First-principles data

Q: What does LAK ΔSCF on r²SCAN geometries give for an N atom (bonded to 4 Ti at 1.97 to 2.23 Å and 1 La at 2.36 Å; bonded to the added La; in the electrode's outer plane) at La on Ti's site (1.0 Å outside the electrode's outer plane) in a stack of monoclinic HfO2(010) between TiN(001) electrodes (remark: atoms' shifts narrowly missed their lab check; one small model of the interface; the stack has a lower, rebuilt form; includes a wider rearrangement of the stack)?
A: The Fermi-level-referenced N 1s binding energy (calibrated with one measured line) is 396.17 eV and the N 1s core-level shift relative to the mean binding energy inside the defect-free electrode is -0.80 eV.

Q: What does r²SCAN on PBEsol geometries give for randomly placed Ir atoms on Mo sites in Mo [Im-3m] (3.0 per 100 lattice sites)?
A: The Fermi-level DOS per atom is 0.63 states/(eV atom).

Q: What does r²SCAN give for a B–vacancy defect pair (B_Ga–V_Ga) in GaN (charge 0, C1 symmetry, local vibrational mode: the highest of 6) (remark: the ground state's spin is unsure)?
A: The wave number within the harmonic approximation is 803 1/cm, the ω_harm (defect B: ¹¹B → ¹⁰B) is 824 1/cm and the harmonic vibrational frequency with one ¹⁴N atom 1.59 Å from the defect's B replaced by ¹⁵N is 798 1/cm.

Q: What does CCSD(T) with measured sublimation enthalpies and rev-vdW-DF2's formation energy of the solid give for the reaction MoO2Br2(g) + 3 SiHCl3(g) + 5 H2(g) → MoSi2(s) + SiBr2(g) + 9 HCl(g) + 2 H2O(g)?
A: The ΔH_298K for the reaction is 4.67 eV.

Q: What does r²SCAN give for P_Sc at the Al3Sc(111)//Ru(0001) CSL interface (area per solute 0.87 nm², surface cell ratio 3:13, relative rotation 16.1°, residual Ru strain 2.7% / 2.7%) (remark: not checked against measurements; an idealized interface, with no sites tried inside the Ru; the solute relaxes over 1 Å off that site)?
A: The segregation energy at the most stable site, relative to a substitutional site in bulk Al3Sc (negative = favorable segregation) is -1.97 eV.

Task: estimate the r²SCAN result for an N vacancy near the SiO2/GaN interface, polar faces of GaN (0.7 Å into the GaN from interface 2, the N face, (000-1), of GaN against SiO2, total charge +1, reaction: among the atoms of the N vacancy + H2, a step that breaks Ga-H and Si-H and forms Ga-H and Si-H) (remark: one path at one site in one model; a more direct path may be much lower; the products have a lower arrangement; not checked against measurements).
Answer: reverse barrier 0.47 eV

Q: What does r²SCAN+rVV10//rev-vdW-DF2 give for the reaction HfI4(g) + 3/2 (CH3)3CNH2(g) → HfN(s) + CH3C(CH2)CH3(g) + 1/2 CH3C(CH3)NH(g) + 1/2 CH3I(g) + 7/2 HI(g) (remark: this method missed its lab check, putting depositions too far uphill)?
A: The electronic contribution to the reaction energy is 3.80 eV, the reaction free energy ΔG(T = 200 °C, pi = 1 bar for each gas) is 1.22 eV, the reaction free energy ΔG(T = 300 °C, pi = 1 bar for each gas) is 0.81 eV and the reaction free energy ΔG(T = 400 °C, pi = 1 bar for each gas) is 0.39 eV.

Task: estimate the BEEF-vdW on rescaled rev-vdW-DF2 geometries result for the θ-CuAl2(001) slab with one Nb atom substituted at the Cu site 1.0 Å below its Al-terminated surface (remark: the same calculation in rev-vdW-DF2 missed its lab check on pure metals).
Answer: substitution energy of Nb for Cu relative to bulk Nb and bulk Cu 0.76 eV

Q: What does RPBE give for Ta [Im-3m] (under [110] uniaxial tensile stress) (remark: past the first instability in r2SCAN)?
A: The true stress σ at a tensile strain of 7.5% is 10.5 GPa.

Task: estimate the r²SCAN+rVV10 result for S substituting for O near the interface of amorphous HfO2 on single-layer MoS2 (distance to interface 2 = 1.4 Å, in a-HfO2, Hf coordination number 3) (remark: one site in one model; shallow levels aren't counted; includes a wider rearrangement of the stack; its depth differs with its charge).
Answer: thermodynamically stable charge state for a Fermi energy at the VBM of single-layer MoS2 4 e and thermodynamically stable charge state q at EF = Ec of monolayer MoS2 0.00 e

Task: estimate the r²SCAN+rVV10 on rev-vdW-DF2 geometries result for an ordered monolayer of the carboxylic acid C11H5F17O2 (R-COOH → RCOO* + ½ H2, R = 1H,1H,2H,2H-perfluorodecyl) on adsorbate-free θ-phase TaN(0001) with Ta as the top layer (surface density 2.69 molecules per nm², 1 in each cell) (remark: not checked against measurements).
Answer: work function of the unfunctionalized surface 5.24 eV

Q: What does r²SCAN give for an O atom (bonded to 2 In and 1 Ga; 3.24 Å from the defect) at an O vacancy holding one H (charge +1; as H on metal; the missing O was bonded to 1 In and 2 Ga; nearest metals Ga at 1.6 Å, In at 2.2 Å, Ga at 2.8 Å, In at 3.4 Å and Ga at 3.6 Å) in amorphous indium-gallium oxide (1:1 In:Ga) (remark: such values missed their lab check; a learned potential made the glass; includes a lasting rearrangement of the glass)?
A: The electric quadrupole coupling constant C_Q of the O-17 nucleus is 6.37 MHz and the quadrupole asymmetry parameter η is 0.47.

Q: What does rev-vdW-DF2//r²SCAN+rVV10 give for the etch step (*O)3Si(CH3) + HF(g) + H2O(g) → (*O)3SiF + CH4(g) + H2O(g) (HF replacing CH3, with H2O as the proton's relay) on α-cristobalite SiO2(101) with 4.9 single silanols per nm² (1.63 nm² cell) (remark: r2SCAN+rVV10 missed its lab check on barriers; a higher saddle may lie on the way; a lower path may exist; other bonds change too)?
A: The activation energy Ea with respect to the adsorbed reactant state is 2.12 eV, the ΔETS vs. isolated reactants is 0.80 eV and the activation energy of the reverse reaction starting from the adsorbed products is 2.49 eV.

Task: estimate the r²SCAN result for an O vacancy holding two H (charge +2) in non-crystalline In–Ga–Zn oxide with [In]:[Ga]:[Zn] = 1:1:4 (remark: not checked against measurements; a learned potential made the glass; with the core hole its sign may differ; some sites aren't minima in HSE06).
Answer: 1σ spread of the initial-state O 1s core-level shift over 6 defect sites, each averaged over O within 4 Å of the defect excluding hydroxyl O, referenced to the same atoms without the defect 0.05 eV

Task: estimate the ωB97M-V/C-PCM//B3LYP-D4 result for SiGe etching by aqueous HF2⁻ plus NH4⁺ (cluster SiH(OH)2-GeH3, Si-Ge bond broken) (microsolvated by 3 additional H2O, c(preassociated etchant) = 1 mol/L, associative path) (remark: this method missed its lab check; ωB97M-V's barriers for Ge and SiGe are far above those from measured etch rates).
Answer: Δ‡G at 25 °C (greatest increase from the reactants or any preceding local minimum) 60.6 kJ/mol and log10(k_Eyring/s⁻¹) per bond at 25 °C with 1 mol/L pre-associated etchant 2.2

Q: What does rev-vdW-DF2 give for Bi on Mo's site in free-standing monolayer 2H-MoTe2 (remark: such values missed their lab check)?
A: The (-2/-1) CTL above the VBM is 1.38 eV, the (-2/-1) CTL below the CBM is -0.28 eV and the vacuum-referenced (-1/-2) charge transition level is -3.70 eV.

Task: estimate the HSE result for a near-interface N dangling bond back-bonded to two Si for Si3N4 on Si(001) (1.6 Å into the amorphous Si3N4 from interface 1, total charge +1, reaction: N-H → bare N + H in a nearby bond) (remark: one path at one site in one model; the bonds that change differ from those named; the products have a lower arrangement; a carrier stays in the bands, so the reacting atoms have another charge; not checked against measurements).
Answer: reverse barrier 0.57 eV and reaction energy 1.87 eV

Q: What does PBEsol on HSE06 geometries give for an Al–Al defect pair (Al_Si–Al_Si) in Si2N2O [Cmc2_1] (charge -1, spin 1/2, about C1 symmetry, nucleus: N with 2 Si at 1.68 to 1.70 Å and 1 Al at 1.82 Å, 2.85 Å from the atom with the most spin)?
A: The a_iso(¹⁴N) is 6.32 MHz, the ¹⁴N dipolar HFCC A_dip (A∥ = A_iso + 2A_dip) is 3.45 MHz, the CQ(¹⁴N) is -1.18 MHz and the local spin population from Voronoi analysis is 0.070 electrons.

Task: estimate the HSE06 on r²SCAN geometries result for an In atom (bonded to 6 O at 2.07 to 2.36 Å) in amorphous indium-zinc oxide (5:1 In:Zn) (pristine, quenched model 4) (remark: such values missed their lab check, which had only other elements; a learned potential made the glass).
Answer: C_Q (e²qQ/h) of ¹¹⁵In -249 MHz

Q: What does r²SCAN give for the Al interstitial in MgO (at the lowest point of the migration energy curve) (remark: not checked against measurements)?
A: The algebraically smallest eigenvalue of Pij, the elastic dipole tensor, in the +1 charge state with EF at the valence-band edge (positive if the crystal expands) is 23.8 eV, the intermediate principal value of the elastic dipole tensor (positive = expansive) for charge state +1, Fermi level at the VBM is 23.8 eV and the most positive principal value of the elastic dipole tensor for charge state +1, Fermi level pinned at the VBM (positive for an expansive defect) is 43.6 eV.

Q: What does r²SCAN give for interstitial H near the Al2O3/In-terminated InAs(001) interface (2.0 Å into the InAs from interface 2, the lower cation-terminated (001) face of InAs against Al2O3, bonded to 1 As at charge +1, bonded to 1 In at charge -1) (remark: one site in one model; one charge is only metastable; the same calculation in HSE06 missed its lab check)?
A: The trap energy ET − EV for the 0/-1 transition, with respect to the InAs valence band is 0.46 eV.

Task: estimate the RPBE//r²SCAN+rVV10 result for the reaction O-H* + Sb(OEt)3 → O-Sb(OEt)2* + EtOH (first ligand exchange) on hydroxylated HfO2 (monoclinic) (-111), 2.3 terminal + 2.3 bridging OH/nm^2 (1.31 nm² supercell) (remark: r2SCAN+rVV10 missed its lab check on barriers; crowded by its periodic images; other bonds change too; the saddle may be that of another motion).
Answer: energy barrier measured from the adsorbed state 0.43 eV, energy of the transition state above the separated reactants 0.23 eV and reverse reaction barrier relative to the adsorbed product state 0.34 eV

Task: estimate the harmonic transition-state theory on r²SCAN+rVV10//rev-vdW-DF2 result for the reaction Rh(MeCp)(chd)* + O* → Rh(chd)* + cyclo[C(CH3)(O)CHCHCHCH]* on Rh(100) (chd: 1,3-cyclohexadiene) (remark: the same calculation in rev-vdW-DF2 missed its lab check on barriers; the path may rise further; only an estimate, as no saddle converged).
Answer: log10 of the reverse rate constant in s⁻¹ at 300 °C, per site at unit coverages -10.8

Q: What does r²SCAN+rVV10 give for the reaction NH3(g) → NH2* + H* (dissociative adsorption) at two neighbouring top atoms (bare C and bare C) on otherwise hydrogen-terminated diamond(111) (0.88 nm² supercell) (remark: its electronic state is in doubt)?
A: The transition-state Bader charge of the reacting N atom is -0.90 e and the transition-state Bader charge of the reacting H atom is 0.23 e.

Q: What does r²SCAN+rVV10 give for the reaction CH3* + H* → CH4(g) (recombinative desorption) at neighbouring atoms of two dimers in one row (Ge-CH3 and Sn-H) on otherwise hydrogen-covered germanium (001)-(2×1) surface (2.56 nm² supercell)?
A: The TS distance between the C and H atoms that become bonded is 1.47 Å, the transition-state interatomic distance of the Ge–C bond broken in the reaction is 2.20 Å, the transition-state interatomic distance of the Sn–H bond broken in the reaction is 2.05 Å and the lower-bound estimate of the transition structure's imaginary frequency is 1257 1/cm.

Task: estimate the PBEsol on r²SCAN geometries result for Ga replacing Pt in PtAl2 [Fm-3m] (Δμi ≤ 0 and vacancy E_f ≥ 0 as the only bounds on the rich limits, no limits from other compounds) (remark: not checked against measurements).
Answer: heat of solution of bulk gallium at the Pt-rich limit 2.12 eV and heat of solution of bulk gallium at the Al-rich limit -0.48 eV

Q: What does GGA-PBEsol give for Ni randomly substituted for Al in Al [Fm-3m] (concentration of 12.0 per 100 host sites)?
A: The density is 3.39 g/cm^3 and the relative volume difference from the pristine crystal with the same number of sites (uncertain by 0.5 percentage points or more) is -7.0 %.

Q: What does ωB97M-V/SMD//B3LYP-D4 give for the third intermediate in the aqueous cleavage of the Ge-O bond of Ge(OH)F2-OSiH3 (a cluster model of SiGe's oxide) by HF2⁻ (3 further explicit waters, etchant at 1 mol/L, associative path; at this point: adduct)?
A: The Wiberg bond order between the central Ge and the leaving O is 0.39, the intrinsic atomic orbital (IAO) charge on the Ge center is 1.84 e and the leaving-oxygen IAO charge is -0.84 e.

Task: estimate the HSE06 on r²SCAN+rVV10 geometries result for polar orthorhombic (Pca21) Hf0.5Zr0.5O2 with Sr on 3.12% of the cation sites and compensating vacancies on 1.56% of the O sites ((111) film at -3% biaxial strain, one quasi-random Zr16Hf15SrO63 cell, uniform polarization reversal with oxygen crossing the cation planes, through Pbcm) (remark: not checked against measurements).
Answer: polarisation switching barrier 142.1 meV per formula unit

Task: estimate the r²SCAN ΔSCF result for the O atom (of those within 4 Å) whose 1s level changes most at an O vacancy holding two H (charge 0) in a-InGaZnO4 obtained at a quenching rate of 3 K ps⁻¹ (remark: not checked against measurements; a learned potential made the glass; some sites include a lasting rearrangement of the glass).
Answer: site-averaged O 1s CLS (8 sites, site BE minus mean O BE in the defect-free film) -0.17 eV, O 1s core-level binding energy shift relative to the O average in the defect-free film (minimum over 8 sites) -0.68 eV, O 1s core-level shift (CLS) from the mean O 1s BE of the defect-free film, maximum across 8 sites 0.25 eV and dispersion (1 s.d.) of oxygen 1s core-level shifts among 8 sites 0.35 eV

Q: What does r²SCAN ΔSCF on HSE06+D3(BJ) geometries give for an O atom (bonded to 2 Hf at 1.96 Å with an angle of 138°; 3.0 Å from the defect's centre; 1.7 Å into the amorphous HfO2 from the interface) at an O dangling bond (backed by one Hf) with F in place of the O (charge 0; 1.5 Å into the amorphous HfO2 from the interface) in a stack of a-HfO2/ML-WS2 (remark: atoms' shifts narrowly missed their lab check; one small model of the interface)?
A: The EB(O 1s, with defect) − EB(O 1s, same atom without defect) is -0.23 eV.

Q: What does DD-PBE0 on HSE06 geometries give for a C–Mg defect pair (C_Si–Mg_Si) in 4H-SiC [P6_3mc] (4H structure, defect charge 0, electron spin 1, one hexagonal and one quasicubic Si lattice site, roughly C1 symmetry) (remark: such values missed their lab check; the ground state is unsure; not corrected for spin contamination)?
A: The axial ZFS DSS from the spin-spin interaction alone is 1174 MHz and the magnitude of the zero-field splitting parameter E (spin-spin contribution only) is 231 MHz.